DFT results

formula	case	theory	remark	shift of the electron barrier (positive if the effective work function rises) [eV]
Mo vacancy in a stack of amorphous Al2O3 between Mo(110) electrodes	topmost electrode plane facing the oxide at interface 1, 3 Al + 10 Mo ligands, N_s = 8.9×10¹³ cm⁻²	HSE06	one site in one model; the defect moves or rebonds away from this site; includes a wider rearrangement of the stack; only its sign was checked against measurements	0.49
interstitial N in a TiN(111)/a-HfO2/TiN(111) stack with an excess of 5.2 O per nm²	1.6 Å from the outermost atomic plane of the electrode at interface 1, 8.6×10¹³ cm⁻²	HSE06	one site in one model; the defect moves or rebonds away from this site; includes a wider rearrangement of the stack; run without spin; only its sign was checked against measurements	-0.12
extra O atom at an interstitial site in a stack of monoclinic HfO2(001) between TaN(001) electrodes	3.4 angstrom beneath interface no. 1 within the electrode, 7.5×10¹³ per square centimetre	HSE06	one site in one model; includes a wider rearrangement of the stack; only its sign was checked against measurements	-0.04
N_O defect in a W(110)/m-HfO2(010)/W(110) MIM structure with 5.6 additional O atoms per nm²	1.7 Å from the outermost electrode layer at interface 1, site with 2 Hf + 2 W nearest neighbours, areal density 9.4×10¹³ cm⁻²	HSE06	one site in one model; only its sign was checked against measurements	0.10
Y-substituted Si site in an a-SiO2 stack with Mo(110) electrodes on both sides and 1.8 more O per square nanometre	amorphous SiO2 region, 3.9 Å away from the last atomic plane of the electrode at interface 1, bonded to 4×O, 8.9×10¹³ cm⁻²	PBEsol	one site in one model; the defect moves or rebonds away from this site; includes a wider rearrangement of the stack; only its sign was checked against measurements	0.42
W-site Al in the W(110)/a-SiO2/W(110) junction enriched in O by 1.8 atoms/nm²	topmost electrode plane facing the oxide at interface 1, 2 O + 8 W ligands, N_s = 8.8×10¹³ cm⁻²	r2SCAN	one site in one model; only its sign was checked against measurements	0.05
nitrogen interstitial in an amorphous HfO2 capacitor stack with Ru(0001) electrodes	1.0 Å from the outermost atomic plane of the electrode at interface 1, 10.5×10¹³ cm⁻²	PBEsol	one site in one model; only its sign was checked against measurements	0.05
interstitial H in a W(001)/orthorhombic Hf0.5Zr0.5O2/W(001) stack	1.4 Å from the outermost atomic plane of the electrode at interface 1, 7.5×10¹³ cm⁻²	HSE06	one site in one model; only its sign was checked against measurements	-0.01
C on N's site in a stack of orthorhombic Hf0.5Zr0.5O2 between TiN(111) electrodes with 5.6 more O per nm²	1.1 Å inside the electrode from interface 1, at a site bonded to 6 Ti, 6.3×10¹³ per cm²	r2SCAN	one site in one model; the oxide holds a little charge at the Fermi level; only its sign was checked against measurements	0.00
Ti in place of Al in the a-Al2O3 stack between TiN(001) electrodes, with an added 5.2 O/nm²	2.2 Å from the outermost electrode layer at interface 1, site with 1 N + 5 O nearest neighbours, areal density 8.6×10¹³ cm⁻²	r2SCAN	one site in one model; only its sign was checked against measurements	-0.19
O on C's site in a stack of monoclinic HfO2(001) between TaC(001) electrodes	4.4 Å inside the electrode from interface 1, at a site bonded to 6 Ta, 7.5×10¹³ per cm²	r2SCAN	one site in one model; only its sign was checked against measurements	0.00
Si on Hf's site in a stack of monoclinic HfO2(001) between Ti3AlC(001) electrodes	2.9 Å from the electrode's outer plane at interface 1, at a site bonded to 6 O, 7.5×10¹³ per cm²	HSE06	one site in one model; another form of the defect shifts it differently; run without spin; only its sign was checked against measurements	0.04
N on O's site in a stack of amorphous HfO2 and amorphous SiO2 between TiN(001) electrodes with 1.7 more O per nm²	2.1 Å from the electrode's outer plane at interface 2 (with the amorphous SiO2), at a site bonded to 1 Si + 1 Ti, 8.6×10¹³ per cm²	HSE06	one site in one model; only its sign was checked against measurements	0.12
V_N in a TaN(001)/a-Al2O3/TaN(001) stack with 4.8 extra O atoms per nm²	interface 1, first electrode layer from the oxide, 5 tantalum neighbours, N = 8.0×10¹³ cm⁻²	r2SCAN	one site in one model; includes a wider rearrangement of the stack; only its sign was checked against measurements	0.17
H_O substitutional defect in the TiN(001)/m-ZrO2(010)/TiN(001) heterostructure with 5.5 O/nm² in excess	2.0 Å from the outermost electrode layer at interface 1, site with 1 Ti + 2 Zr nearest neighbours, areal density 9.2×10¹³ cm⁻²	LAK	one site in one model; the defect moves or rebonds away from this site; includes another atom's leaving its site; includes a wider rearrangement of the stack; only its sign was checked against measurements	-0.07
hydrogen interstitial in an amorphous SiO2 capacitor stack with Pt(111) electrodes	1.7 Å from the outermost atomic plane of the electrode at interface 1, 9.9×10¹³ cm⁻²	PBEsol	one site in one model; only its sign was checked against measurements	-0.03